DFT results

crystal & symmetry & case & method & remark & result \\
\hline
SrRh6Sn3P & P-6m2, hexagonal & - & PET-OMAD-S (machine-learned potential) & - & E_f -0.62 eV per atom \\
In2Ga3As3Sb2 & R3m, rhombohedral & - & r2SCAN meta-GGA & - & cell volume per atom 27.6 Å3/atom \\
K2AuCuSe2 & C2/m, monoclinic & ε_biax = +0.75% in the (010) plane & DFT (PBEsol) & doubtful & mh* (harmonic average over directions) 0.370 m₀ \\
PtCo2 & Fd-3m, cubic & - & MACE-MPA-0 (machine-learned potential) & - & longitudinal sound velocity vl (polycrystalline) 4.829 km/s; transverse elastic wave velocity in the polycrystal 2.300 km/s; Debye temperature (elastic) 331.9 K \\
URh2Si2 & I4/mmm & - & AM05 & - & net magnetization 0.00 μB/atom \\
FeCoPtNi & P2/m & -1% biaxial strain in the (100) plane & PET-OMat-S (machine-learned potential) & - & cell volume per atom 12.3 Å3/atom \\
TiPt2Al4 & R-3m & +0.75% biaxial strain in the (11-20) plane & r2SCAN meta-GGA & - & net magnetization 0.13 μB/atom \\
InSb5Te9 & P3m1, trigonal & - & PET-OMAD-S+D3(BJ) (machine-learned potential) & - & K0 48 GPa \\
TaZnAl2 & I4/mmm, tetragonal & - & BLYP & - & E_f -0.18 eV per atom \\
YLuSb & P4/nmm, tetragonal & - & DFT-LDA & - & density of states within about 0.2 eV of the Fermi energy 0.765 states/eV per atom \\
MgTaRuAu & F-43m & on the lattice of MgTaRuIr & DFT (PBEsol) & - & calculated band-gap energy 0.00 eV \\
TiCoSi & Pnma, orthorhombic & pressure: 4 GPa & PBEsol+DMFT & - & largest persistent d-electron local moment in the paramagnet 0.141 Bohr magnetons; largest instantaneous d-electron local moment 1.615 Bohr magnetons; quasiparticle mass renormalization 1.244 \\
CaLaNi4As4 & P4/mmm & - & HSE12 & - & cell volume per atom 16.5 Å3/atom \\
CaPdAlGe & R3m, rhombohedral & - & RPA@r2SCAN & - & E_f -0.60 eV per atom \\
Mg3WN4 & C2/m & +0.5% biaxial strain in the (001) plane & r2SCAN meta-GGA & - & calculated band-gap energy 2.26 eV \\
MgZn7O8 & P3m1 & - & LAK & - & electron effective mass 0.24 m₀ \\